Computed values

formula, symmetry, system, theory, result
Mg4STe3, Cm, +1% (001) biaxial strain, rMS-RPBEl, E_strained − E_unstrained 0.957 meV/atom; mean in-plane stress (negative in compression) 0.495 GPa
Cu2InBS4, I-4, -, PET-OMAD-S (machine-learned potential), polycrystalline transverse sound velocity 2.741 km s⁻¹; elastic Debye temperature θD 355.5 K
CB4Cl6O, R3m, pressure: 4.5 GPa, vdW-DF2, calculated Eg^dir 3.957 eV
CdB2PbO6, R-3, -, revPBE0, calculated Eg^dir 4.247 eV; G_VRH 50.98 GPa; Hill Young's modulus EH 134.8 GPa; elastic stiffness constant C11 247.0 GPa; elastic stiffness constant C12 110.0 GPa; elastic stiffness constant C13 84.32 GPa